Mo(PF3)6 on Si-terminated tetragonal MoSi2(112) at an initial Si adatom coverage of 15.7 × 10¹⁴ cm⁻², periodic surface cell of 1.65 square nanometres by rev-vdW-DF2 (remark: the surface itself rearranges; the layer rearranges into a lower form than its reference; the search may have missed a lower arrangement of the layer; the layer is metastable) => longest Mo-P bond length in the adsorbate 2.38 angstrom, longest F-P bond length in the adsorbate 1.58 angstrom